First-principles data

Within HSE06, interstitial O near the interface of amorphous ZrO2 on amorphous Al2O3 (5.3 Å into the amorphous ZrO2 from interface 1, bonded to 3 Zr at charge +2, bonded to 3 Zr at charge -2) (remark: one site in one model; a metastable level; not converged with the cell's size; its depth differs with its charge; this method missed its lab check; includes rebonding) is found to have a vertical transition level relative to the a-ZrO2 valence band maximum, q = -1 → -2 of 3.02 eV, a reorganization energy in the final charge state, q = -1 → -2 of 1.55 eV and a mass-weighted structural difference between the equilibrium geometries in charge states -1 and -2 of 18.9 amu^½ Å.